Simulation summary

- CuMoO4-III (P-1), rhenium on the copper site (Re_Cu), 1 in 4: LC-ωPBE (remark: not the ground state) calculated gap between the highest occupied and lowest unoccupied levels 4.416 eV, total spin magnetic moment of the cell 2 μB, maximum spin magnetic moment on a single atom 1.206 μB
- TiTaMn, (110) film, about 11 Å thick, with Fe for the outermost Mn: PBEsol mean NN distance 2.479 Å, geometric thickness (center to center of the outermost atoms) 8.457 Å, distance from a substituent to the closest unsubstituted atom of the slab 2.429 Å
- Te2 W1, 2D sheet: PBEsol conduction band minimum below the vacuum level 3.54 eV
- Mo1 P2 (Cmc2_1), niobium on the molybdenum site (Nb_Mo), 1 in 12: r²SCAN ΔE_sub -0.39 eV
- Hf1 N5 Ti2 Zr2 (I4mm): SevenNet-l3i5 (machine-learned potential) single-crystal elastic constant C44 103.9 GPa, ν (Hill average) 0.283, longitudinal sound speed in the polycrystalline material 7.407 km/s, aggregate shear-wave velocity VS 4.075 km/s, elastic-constant Debye temperature TD 604.0 K
- S3 Te2 Zn5 (Cm), neutral tellurium vacancy (V_Te) (site 2 of 2), 30-atom cell, from the pure elements: HSE06 formation enthalpy 2.58 eV
- NbCo2Ni2Ag (Imm2): LDA net magnetization 0.09 Bohr magnetons per atom
- In7 Pd2 Sc1 (I4/mmm), neutral indium vacancy (V_In) (4-fold site), 30-atom cell: HSE06 DOS near EF (about ±0.4 eV) 0.327 states/eV per atom
- Al14 Ca1 Cd1 Sr4 (I-42m): PBEsol DOS near EF (about ±0.4 eV) 0.358 states/eV per atom, ΔE_mix vs. P-4m2 Sr2CaAl7 and P-4m2 Sr2CdAl7 11.51 meV atom⁻¹
- B1 Ca1 Ir1 (C2/m), (100) slab, 10.5 Å film: PBEsol work function φ 4.14 eV
- Ni1 Si2 V2 (C2/m), copper on the nickel site (Cu_Ni), 1 in 6: HSE06 ΔE_sub 1.28 eV
- Br4 Cs1 In2 Rb1 (C2): MACE-MPA-0 (machine-learned potential) (remark: doubtful: it relaxed to a cell whose proportions differ from the given one's by over 8%) E_form -1.35 eV atom⁻¹
- S2 Se8 Sn5 (C2/m), 2D sheet, 1 layer: PBEsol+D3 IP 6.12 eV
- Mn1 Se1 (P4/nmm): SOGGA maximum spin magnetic moment on a single atom 3.847 μB
- Ga2 La1 Sc1 (Fm-3m): HSE06 DOS near EF (about ±0.2 eV) 0.372 states/eV per atom, average electron speed at the Fermi level 6.272 10⁵ m/s
- NaCd2InS4 (I-42m): HSE06 calculated widest DOS gap near the Fermi level EF 2.521 eV, calculated gap between the highest occupied and lowest unoccupied levels 2.521 eV
- wurtzite-stannite MgCu2SiSe4, silver on the silicon site (Ag_Si), 1 in 4: PBEsol calculated widest DOS gap near the Fermi level EF 0.780 eV, calculated gap between the highest occupied and lowest unoccupied levels 0.000 eV
- β-TaNO (P2_1/c), ruthenium on the tantalum site (Ru_Ta), 1 in 8: r²SCAN lattice parameter a 4.992 Å, cell parameter along the b axis 5.019 Å, lattice constant c 5.176 Å, ⟨d⟩ from the doped site to its 7 NNs 2.073 Å, relative variation of the volume per atom -0.715 %
- Cu1 Pt1 Zr4 (P4/mmm): optB88-vdW (remark: doubtful: it includes the strain energy of another functional's geometry) E_form -0.47 eV atom⁻¹
- Al3 Co1 La3 Sn2 (P-62m): vdW-DF-C09 (remark: doubtful: it includes the strain energy of another functional's geometry) E_form -0.58 eV atom⁻¹
- Ba1 Ir1 P2 Rh1 (I-4m2): MACE-MPA-0 (machine-learned potential) E_form -0.91 eV atom⁻¹
- B2 Rh5 Sc2 Si1 (P4/mbm): r²SCAN DOS near EF (about ±0.4 eV) 0.251 states/eV per atom
- Ba5 Ga5 Sn1 (P-6m2), lead on the tin site (Pb_Sn), 1 in 4: r²SCAN (remark: doubtful) DOS near EF (about ±0.4 eV) 0.335 states/eV per atom
- Ga2AlAs3 (P31m), (10-10) surface, 18.0 Å film: HSE06 mean NN distance 2.443 Å, separation of the film's two opposite outermost atomic planes 16.44 Å, minimum interatomic distance 2.403 Å
- B2 Ba1 Rh2 (I4/mmm), (101) slab, 3.7 Å film: rev-vdW-DF2 calculated bandgap energy 0.00 eV
- C2 Ga1 Zr4 (Cmcm), hafnium on the zirconium site (Hf_Zr) (4-fold site), 1 in 24: PBEsol ΔE_sub 0.09 eV
- Ni1 Rh3 (I4/mmm): PBEsol+DMFT long-time d-shell moment in the paramagnet (maximum over sites) 0.268 μB, highest instantaneous on-site magnetic moment of the d electrons 1.300 μB, quasiparticle mass enhancement 1.462
- Ac1 F1 I2, 2D sheet: r²SCAN IP 7.00 eV
- Cr1 Nb1 O6 Sr2 (C2/m), neutral oxygen vacancy (V_O) (5-fold site), 30-atom cell: PBEsol+DMFT (remark: not the ground state) long-time d-shell moment in the paramagnet (maximum over sites) 3.357 μB, highest instantaneous on-site magnetic moment of the d electrons 3.510 μB
- Au1 Na2 Rb3 Sb2 (R-3m): MS-PBEl electron effective mass 0.21 m_0
- B4 Hf1 N4 Sn7 (Cm): PET-OMat-S (machine-learned potential) elastic-constant Debye temperature TD 231.4 K
- As4 Co3 P4 Rh1 (P1): r²SCAN calculated bandgap energy 0.43 eV